DFT results

compound & symmetry & system & functional & result & expt. \\
\hline
trigonal C4MoSi2Ti & P3m1 & under an applied pressure of 12 GPa & DFT (PBEsol) & softest optical mode frequency at q = 0 (negative if unstable) 69.42 cm-1 & - \\
orthorhombic Mo2PtW & Ama2 & - & DFT (PBEsol) & softest optical mode frequency at q = 0 (negative if unstable) 91.48 cm-1 & - \\
VGe & P213 & - & PET-MAD-S 1.6 (machine-learned potential) & softest optical mode frequency at q = 0 (negative if unstable) 120.2 cm-1 & - \\
hexagonal AsBO3Sr3 & P63/mmc & - & r2SCAN meta-GGA & softest optical mode frequency at q = 0 (negative if unstable) 61.24 cm-1; average electronic part of the relative permittivity 4.545; zero-frequency electronic refractive index (directional average) 2.132; birefringence (n_e − n_o) -0.088 & - \\
rhombohedral AlInO3 & R3m & +1% uniaxial deformation along [11-20] & r2SCAN meta-GGA & softest optical mode frequency at q = 0 (negative if unstable) 187.9 cm-1; mean κ_lat (T = 300 K) 28.37 W/m-K; lattice thermal conductivity κ_⊥ (normal to c) at 300 K 30.13 W/m-K; c-axis phonon thermal conductivity κ_ph at T = 300 K 24.85 W/m-K; directionally averaged lattice thermal conductivity at 300 K without isotope scattering 28.42 W/m-K & - \\
rhombohedral Al5AsSb4 & R3m & +3% uniaxial deformation along [1-100] & r2SCAN meta-GGA & softest optical mode frequency at q = 0 (negative if unstable) 40.39 cm-1 & - \\
orthorhombic Cu2GeSe3 & Imm2 & - & r2SCAN meta-GGA & softest optical mode frequency at q = 0 (negative if unstable) 53.02 cm-1; mean κ_lat (T = 300 K) 5.541 W/m-K; directionally averaged lattice thermal conductivity at 300 K without isotope scattering 5.597 W/m-K & thermal conductivity 2.4 W/(m K) (polycrystal, 298 K) \\
B11 TiAu & P4/nmm & +2.25% shear strain between [110] and [001] & r2SCAN meta-GGA & softest optical mode frequency at q = 0 (negative if unstable) 99.33 cm-1 & - \\